Computed values

compound  space group  case  method  remark  semilocal IP [eV]  electron affinity χ from a semilocal functional [eV]
LiGeSeS  P21/c  (100) surface, against: water  r²SCAN+rVV10  -  5.27  3.27
LuBiS₃  C2/m  (001) surface  r²SCAN+rVV10  -  6.84  4.82
Ca₃Cd₇(OH)₁₀Cl₁₀  P2/m  (001) surface  r²SCAN+rVV10  -  8.38  6.56
V₂O₅·3H₂O  C2  (201̄) surface  r²SCAN+rVV10  -  7.46  7.21
Li₂VF₆  R3̄  (0001) surface  r²SCAN+rVV10  -  7.50  6.68
CsMg₄SbTe₃  P2₁  (001) surface  r²SCAN+rVV10  -  6.65  4.38
Bi₃AsO₆  P1̄  (010) surface, against: water  r²SCAN+rVV10  -  6.02  3.31
Mg₃ZnTe₄  P4̄3m  (110) surface, against: water  r²SCAN+rVV10  -  5.95  3.55
LaAcO₂(O₂)  C2/m  (112̄) surface  r²SCAN+rVV10  -  5.21  1.45
Na3NbSe4  P-421c  (101) surface, against: InP  r²SCAN+rVV10  about 1.5 eV more on a face of like energy  4.58  3.03
Cd₄(SH)S₃Cl  P2₁/m  (001) surface  r²SCAN+rVV10  -  6.18  4.19
Sr₂TeBr₂  P3̄m1  (112̄0) surface  r²SCAN+rVV10  -  5.18  1.87
Hf2B2O7  Pnma  (100) surface, against: SiC  r²SCAN  -  7.32  2.04
CsScO₂  P6₃/mmc  (0001) surface  r²SCAN  -  1.66  -1.27
GaSn3I5BrCl3  P-3  (0001) surface  r²SCAN+rVV10  -  7.21  4.99
BeAu₂O₃(OH)F  Cmcm  (010) surface  r²SCAN+rVV10  -  8.41  6.63